formula & system & theory & remark & average Z*$_{Born}$(Sc) [e] & average Z*$_{Born}$(Hf) [e] & average Z*$_{Born}$(Zr) [e] & average Z*$_{Born}$(P) [e] & average Z*$_{Born}$(O) [e] \\
\hline
tetragonal (P42/nmc) Hf0.5Zr0.5O2 with Sc on 9.38% of the cation sites and P on 9.38% of the cation sites & stress-free, one quasi-random Hf13Zr13Sc3P3O64 cell & r2SCAN+rVV10 & the tetragonal cell is distorted, and is tetragonal only on average; the cell is held, and may deform if free & 4.04 & 5.23 & 5.33 & 4.07 & -2.52 \\